Simulation summary

Calculations on LaYSe4 (C2/m) with WC (remark: doubtful) yield a hole mass (harmonic mean over directions) of 0.846 m_e.
With r²SCAN+D3(BJ), we obtain for rhombohedral La$_{2}$SeF$_{2}$Cl$_{2}$ (R-3m) a hole mass (harmonic mean over directions) of 1.003 m_e.
With EV93, we obtain for orthorhombic SnLi$_{2}$S$_{3}$ (Imm2) a hole mass (harmonic mean over directions) of 1.458 m_e.
Calculations on Cs3H2F (P-3m1) with r²SCAN yield a hole mass (harmonic mean over directions) of 1.685 m_e.